According to PW91, a CoCuBaAs2(100) slab [No. 119] (8.3 Å thin film) has a density of states within about 0.2 eV of the Fermi level of 0.695 states/eV per atom, a spin polarisation near the Fermi level of -13.20 % and a largest spin moment on one atom of 1.263 μB.